orthorhombic SnTiBa$_2$O$_6$ [Amm2], substitutional Sr on the Ba site, sublattice concentration 1/6 / AM05 (remark: doubtful: it includes the strain energy of another functional's geometry) / substitution energy E$_{sub}$ 0.06 eV
orthorhombic SiS2 [Ibam], Ir substituting for Si, 1 in 16 / PET-OMat-S (machine-learned potential) (remark: doubtful: it includes the strain energy of another functional's geometry) / substitution energy E$_{sub}$ 3.25 eV
monoclinic Y$_4$C$_2$Te [P2$_1$/m], substitutional I on the Te site, sublattice concentration 1/4 / r²SCAN / substitution energy E$_{sub}$ 1.19 eV
tetragonal Ga$_6$IrBa [P4/mmm], substitutional La on the Ba site, sublattice concentration 1/4 / GGA-PBEsol / substitution energy E$_{sub}$ -0.70 eV
tetragonal SnZn$_2$Ru$_4$Ge [P4/mmm], substitutional Mg on the Sn site, sublattice concentration 1/4 / HSE / substitution energy E$_{sub}$ 1.31 eV
trigonal Sn$_3$Ge$_8$Si [P3m1], substitutional As on the Si site, sublattice concentration 1/4 / PBEsol+D3(BJ) (remark: doubtful: it includes the strain energy of another functional's geometry) / substitution energy E$_{sub}$ 0.20 eV
tetragonal Al$_2$Ru [I4/mmm], substitutional Ag on the Al site, sublattice concentration 1/18 / SCAN (remark: doubtful: it includes the strain energy of another functional's geometry) / substitution energy E$_{sub}$ 1.91 eV
rhombohedral GeSi$_{11}$ [R3], substitutional As on the Ge site, sublattice concentration 1/4 / LDA (remark: doubtful: it includes the strain energy of another functional's geometry) / substitution energy E$_{sub}$ 0.33 eV
CdInSbSe [R3m], Zn substituting for Cd, 1 in 7 / HSE (remark: doubtful: it includes the strain energy of another functional's geometry) / substitution energy E$_{sub}$ 0.11 eV
MgCd7Te8 [I-42m], V substituting for Cd (site 3 of 3), 1 in 14 / r2SCAN+rVV10 (remark: doubtful: it includes the strain energy of another functional's geometry) / substitution energy E$_{sub}$ 0.90 eV
orthorhombic Y$_2$S$_2$Se [Immm], substitutional P on the S site, sublattice concentration 1/14 / PET-OMat-S (machine-learned potential) / substitution energy E$_{sub}$ 2.59 eV
B2 PdCu [Pm-3m], Re substituting for Pd, 1 in 16 / AM05 (remark: doubtful: it includes the strain energy of another functional's geometry) / substitution energy E$_{sub}$ 2.01 eV